HSE06-D3//r2SCAN+rVV10 gives HexSH adsorbed on amorphous SiO2 with 4.1 OH per nm² (associative (non-dissociative) adsorption at 0.69 nm⁻²) (remark: the same calculation in r2SCAN+rVV10 missed its lab check; one small patch, and a learned potential made the glass; the surface is metastable, as it has a lower form) an adsorption energy, defined as E(adsorbate/surface) − E(surface) − E(free adsorbate) of -1.17 eV.
rev-vdW-DF2//r2SCAN+rVV10 gives the reaction Si-H* + aniline → Si-NHPh* + H2 on H-passivated Si(100)-2×1 with each dimer atom bonded to one H (1.18 nm² of surface per supercell) (remark: not checked against measurements) a final-state energy with products adsorbed, relative to reactants at infinite separation of -0.42 eV, a reaction energy from the separated reactants to the separated products of -0.35 eV and an energy required to desorb the gaseous product of 0.07 eV.